Computed values

Formula, Symmetry, Method, Elastic constant C13 [GPa], Elastic constant C33 [GPa], Elastic constant C44 [GPa], Poisson's ratio (Hill average), Longitudinal speed of sound in a polycrystal [km/s], Transverse speed of sound in a polycrystal [km/s]
tetragonal MgLuNO, "P4/mmm, no. 123", GGA-PBEsol, 88.54, 371.0, 132.1, 0.190, 6.481, 4.008